Calculated properties

Formula, System, Functional, Remark, Result
alpha-quartz silicon(IV) oxide, "substitutional Cd on the Si site (Cd_Si), lowest-energy structure taken separately for each charge", HSE, the supercell may bias an open shell's anisotropy; not checked against measurements, "minimum eigenvalue of the elastic dipole tensor P(q = -1), electron chemical potential at the VBM (positive for a defect that expands the host) 1.0 eV; intermediate principal value of the elastic dipole tensor (positive = expansive) for charge state -1, Fermi level at the VBM 3.5 eV; highest principal component of the elastic dipole tensor, P_max (charge state -1, Fermi level at the valence band maximum, positive for expansion of the host) 11.3 eV"
CH₂C(O)CH₂O* + O* → CH₂C(O)CHO* + OH* step on the (111) surface of Cu, -, rev-vdW-DF2, not checked against measurements, reaction energy for separately adsorbed reactants and products -0.17 eV